| Crystal | Space group | Case | Functional | Remark | Result |
|---|---|---|---|---|---|
| O_i in a-InGaZnO4 (quench rate 3 K/ps) | - | at a site where it rests at charge 0 as a peroxide ion, with O bonded to Ga at 1.98 Å, In at 2.39 Å, In at 2.48 Å, and O bonded to Zn at 2.09 Å, Zn at 2.12 Å, Ga at 2.13 Å, Fermi level at the conduction band minimum, against ½O2 | DD-PBE0 | a learned potential made the glass; not checked against measurements, and a related check on crystals missed; one site in one model | ΔE_f (charge 0) 0.88 eV |
| Ru(acac)2(CO) adsorbed on Ru/Si-terminated CsCl-type RuSi(110) | - | acac: acetylacetonate | RPBE//rev-vdW-DF2 | the same calculation in rev-vdW-DF2 missed its lab check | formation energy w.r.t. Ru(s) + CH4(g) + H2O(g) + H2(g) 15.48 eV |
| single hydrogen atom at an oxygen vacancy site in amorphous In-Ga-Zn oxide, cation ratio In:Ga:Zn = 1:4:1 | - | site average, E_F at the conduction-band edge, referenced to ½O2 and ½H2 | HSE06 (relaxed in HSE06) | a learned potential made the glass; not checked against measurements | ΔE_f (charge +1) 3.63 eV |
| Al(acac) adsorbed on Co(0001) | - | acac: acetylacetonate | optB88-vdW//rev-vdW-DF2 | the same calculation in rev-vdW-DF2 missed its lab check | formation energy w.r.t. Al(s) + CH4(g) + H2O(g) + H2(g) 2.06 eV |
| O vacancy near the interface of HfO2/SiO2 on Si(001) | - | 2.7 Å into the amorphous HfO2 from interface 2, the first interface of SiO2 with HfO2, at a site bonded to 3 Hf, Fermi level at the VBM of Si, against O2 molecules | DFT (r2SCAN) | one site in one model; a lower structure may be missing; not checked against measurements | ΔE_f, charge state +2 5.96 eV |
| Ti(HF)(NH)F on N/Ti-terminated TiN(100) | - | - | rev-vdW-DF2 | this method missed its lab check; some starts fell apart, so it may be short-lived | formation energy w.r.t. Ti(s) + HF(g) + NH3(g) + H2(g) -2.92 eV |
| an O vacancy near the interface of amorphous SiO2 on amorphous InGaZnO4 (model 2) | - | 1.3 Å into the amorphous InGaZnO4 from interface 2, at a site bonded to 2 In + 1 Zn, Fermi level at the VBM of amorphous InGaZnO4, against O2 molecules | DFT (r2SCAN) | one site in one model; not checked against measurements | ΔE_f, charge state 0 3.48 eV |
| a-In-Ga-Zn-O (In:Ga:Zn = 1:2:1) containing an O_i defect | - | where, in charge state 0, a peroxide bond joins an O lying 2.03 Å from Zn and 2.17 Å from In to an O lying 2.18, 2.25 and 2.52 Å from three In atoms, E_F at the conduction band bottom, referenced to half the energy of O2 | DD-PBE0 | a learned potential made the glass; not checked against measurements, and a related check on crystals missed; one site in one model | ΔE_f (charge 0) 0.71 eV; ΔE_f (charge -2) -3.09 eV |
| amorphous In-Ga-O (In:Ga = 1:2) containing one interstitial N2 molecule | - | E_F = E_CBM, with respect to N2(g), site bordering a void, geometry at charge 0: N2 molecule, both N atoms without metal bonds | hybrid DFT (HSE06) | a learned potential made the glass; not checked against measurements; without dispersion; one site in one model; includes a lasting rearrangement of the glass | ΔE_f (charge 0) 2.01 eV |
| Ru(CO)3 adsorbate on Ru(10-11) | - | - | r2SCAN+rVV10//rev-vdW-DF2 | the same calculation in rev-vdW-DF2 missed its lab check; a ligand is bound by another atom than usual | formation energy w.r.t. Ru(s) + CH4(g) + H2O(g) + H2(g) 3.75 eV |
| a-In-Ga-Zn-O (In:Ga:Zn = 1:1:2) containing an F_i defect | - | at a site where it rests at charge -1 as a fluoride ion, with F bonded to In at 2.15 Å, In at 2.19 Å, Zn at 2.20 Å, In at 2.28 Å, Fermi level at the conduction band minimum, against ½F2 | HISS | a learned potential made the glass; not checked against measurements; one site in one model | ΔE_f (charge -1) -3.21 eV |
| interstitial H near the interface of SiO2 on the polar faces of 4H-SiC | - | 2.0 Å into the amorphous SiO2 from interface 2, the C face, (000-1), of 4H-SiC against SiO2, bonded to 1 O at charge +1, bonded to 1 C at charge -1, Fermi level at the VBM of 4H-SiC, against H2 molecules | hybrid DFT (HSE06) | one site in one model; its depth differs with its charge; not checked against measurements | ΔE_f, charge state -1 1.96 eV |
| CHCHCCCHCH adsorbed on Si-terminated IrSi(011) (axes b < a < c) | - | - | RPBE//rev-vdW-DF2 | the same calculation in rev-vdW-DF2 missed its lab check | energy of formation from CH4(g) and H2(g) 8.63 eV |
| atomic C adsorbed on Rh(111) precovered with 4.0 CO per nm² | - | 1.01 nm² cell | rev-vdW-DF2 | this method missed its lab check on clean surfaces | energy of formation from CH4(g) and H2(g) 1.57 eV; change in adsorption energy relative to the clean surface (positive = weaker binding) 0.18 eV |
| cyclo[CH2CH2CHCHCH] adsorbed on Al/Rh-terminated RhAl(110) | - | - | rev-vdW-DF2 | this method missed its lab check | energy of formation from CH4(g) and H2(g) 4.23 eV |
| C2H5 adsorbed on the Mo/N-terminated (001) surface of β-Mo2N | - | - | r2SCAN+rVV10//rev-vdW-DF2 | the same calculation in rev-vdW-DF2 missed its lab check | energy of formation from CH4(g) and H2(g) 0.73 eV |
| oxygen vacancy (V_O) in the vicinity of the Al2O3/GaN(0001) interface | - | 4.8 Å inside the a-Al2O3 layer, measured from interface 1 with the Ga-face (0001) of GaN, site bonded to 3 Al atoms, with the Fermi level at the GaN VBM and the O2 molecule as the chemical-potential reference | HISS | one site in one model; a lower structure may be missing; not checked against measurements | ΔE_f, charge state +2 1.49 eV |
| SiFCH3 adsorbed on the (111) facet of NiSi2 with Si as the terminating layer | - | - | r2SCAN+rVV10//rev-vdW-DF2 | the same calculation in rev-vdW-DF2 missed its lab check | E_f (vs. CH4(g), SiH4(g), HF(g), H2(g)) -1.22 eV |
| C2 adsorbed on Ir(111) | - | - | RPBE//rev-vdW-DF2 | the same calculation in rev-vdW-DF2 missed its lab check | energy of formation from CH4(g) and H2(g) 4.35 eV |
| interstitial N2 molecule in amorphous In-Ga-Zn oxide (In:Ga:Zn = 1:1:4) | - | cavity-adjacent site, molecular η¹-N2 when q = 0, terminal N not metal-coordinated, bound N at r(Zn–N) = 2.30 Å, E_C − E_F = 0, relative to N2(g) | hybrid DFT (HSE06) | a learned potential made the glass; not checked against measurements; without dispersion; one site in one model | ΔE_f (charge 0) 0.99 eV |
| V_O+2H complex in a-InZnO (In:Zn = 1:1) | - | site average, E_F at the conduction-band edge, referenced to ½O2 and ½H2 | DFT (r2SCAN) | a learned potential made the glass; not checked against measurements | ΔE_f (charge +2) 1.60 eV; ΔE_f (charge 0) 4.07 eV |
| Sc(CH3NC(CH3)NCH2) adsorbed on Al/Sc-terminated Al3Sc(111) precovered with 12.1 N per nm² | - | in-plane cell area 1.16 nm² | r2SCAN+rVV10//rev-vdW-DF2 | the same calculation in rev-vdW-DF2 missed its lab check on clean surfaces; the surface itself rearranges; the layer rearranges into a lower form than its reference; the layer has a lower arrangement that the search missed; may include a further rebuilding of the surface | formation energy w.r.t. Sc(s) + CH4(g) + NH3(g) + H2(g) 0.09 eV |
| an O vacancy in amorphous In-Ga-Zn oxide (In:Ga:Zn = 1:3:6) | - | mean over sites, Fermi level at the conduction band minimum, against ½O2 | hybrid DFT (HSE06) | a learned potential made the glass; not checked against measurements; some of its traps are shallow in r2SCAN, and may ionise in a larger cell | ΔE_f (charge 0) 3.66 eV |
| CH3NHC adsorbed on Mo(110) | - | - | r2SCAN+rVV10//rev-vdW-DF2 | the same calculation in rev-vdW-DF2 missed its lab check | formation energy w.r.t. CH4(g) + NH3(g) + H2(g) 1.31 eV |
| nitrogen substituting for oxygen in amorphous gallium zinc oxide with Ga:Zn = 2:1 | - | for E_F at the conduction band minimum and ½N2 and ½O2 reservoirs, at the oxygen site formerly bound to gallium at 1.83 and 1.94 Å and zinc at 2.09 Å | HSE06 (relaxed in HSE06) | a learned potential made the glass; not checked against measurements, and a related check on crystals missed; one site in one model | ΔE_f (charge 0) 4.84 eV; ΔE_f (charge -1) 3.41 eV |
| CH3C(O)CHC(CH2)O on Ni/Si-terminated NiSi(111) | - | - | RPBE//rev-vdW-DF2 | the same calculation in rev-vdW-DF2 missed its lab check | formation energy w.r.t. CH4(g) + H2O(g) + H2(g) 5.76 eV |
| SiClI2 on Ni-terminated delta-Ni2Si(100) (axes b < a < c) | - | - | rev-vdW-DF2 | this method missed its lab check; a bond is so stretched that an adsorbate may be little more than its pieces; some starts fell apart, so it may be short-lived | E_f (vs. HCl(g), SiH4(g), HI(g), H2(g)) -4.86 eV |
| interstitial H near the HfO2/Si(001) interface | - | 0.3 Å into the Si from interface 1, the upper (001) face of Si against HfO2, bonded to 1 O at charge +1, bonded to 2 Hf at charge -1, Fermi level at the VBM of Si, against H2 molecules | HISS | one site in one model; a lower state of another sort isn't counted; not checked against measurements | ΔE_f, charge state 0 2.02 eV |
| CHC adsorbed on the N-terminated (10-11) surface of ε-TaN | - | - | rev-vdW-DF2 | this method missed its lab check | energy of formation from CH4(g) and H2(g) 1.87 eV |
| columbium carbide | Fm-3m, #225 | neutral C vacancy | RPBE on r2SCAN geometries | not checked against measurements; the ideal crystal is unstable in this method | formation energy relative to diamond -0.15 eV |
| Ti(N(CH3)2)2 adsorbed on Al-terminated γ-TiAl(110) | - | - | r2SCAN+rVV10//rev-vdW-DF2 | the same calculation in rev-vdW-DF2 missed its lab check; the energy of spin polarization is rev-vdW-DF2's; the slab's lower magnetic state isn't used | formation energy w.r.t. Ti(s) + CH4(g) + NH3(g) + H2(g) 1.36 eV |
| EtCp adsorbed on Al/Ni-terminated NiAl(110) | - | - | RPBE//rev-vdW-DF2 | the same calculation in rev-vdW-DF2 missed its lab check | energy of formation from CH4(g) and H2(g) 8.69 eV |